The (10-10) surface of InB3O6 (R3) was studied in r2SCAN, where its surface energy equals 0.71 J m-2.
K2Zn2O3 (P21/c) was studied in an optimally tuned hybrid (PBE-based), where its tuned percentage of short-range HF exchange equals 27.6 % and its quadratic spread of the Wannier function used to tune the functional equals 1.13 Å².
Within HSE06, xilingolite (Pb3Bi2S6) is found to have a computed Eg (direct) of 1.01 eV.
Within r²SCAN+rVV10, orthorhombic CuMnInSe3 (No. 20) is found to have a net magnetic moment μ of 0.00 μB per atom.